Ag<sub>5</sub>Al in P-62m, No. 189, (10-10) surface, 4.3-Å-thick slab by HSE06 => theoretical band gap 0.00 eV
AlCrGaInO<sub>6</sub> in R3, No. 146 by PBEsol => theoretical band gap 1.23 eV
Y2NiPdAs2 in Pmc21 by r²SCAN-L => theoretical band gap 0.00 eV
WSTe in F-43m by LDA => theoretical band gap 0.00 eV
wurtzite CdO, (11-20) surface, 3.6-Å-thick slab by HSEsol => theoretical band gap 2.53 eV [observed: bulk CdO (Fm-3m): optical gap = 2.1 eV (mostly optical gaps, may exceed electronic gap)]
Ta5W4Al in P4/mmm, (110) surface, 9.2 Å film by HSE06 => theoretical band gap 0.00 eV
GaLaPt<sub>2</sub> in P6<sub>3</sub>/mmc, No. 194 by HISS => theoretical band gap 0.00 eV
CoGe<sub>2</sub>Ni<sub>2</sub>Pt in P4mm, No. 99 by PBEsol => theoretical band gap 0.00 eV